DFT results

According to PBEsol+D3, α-quartz GeO₂(101̄1) (13.8 Å film) has an ionization potential of 7.59 eV.
At the HSEsol level, the (010) surface of InAl2P2As (Cm) (6.0 Å film) shows an ionization potential of 5.91 eV.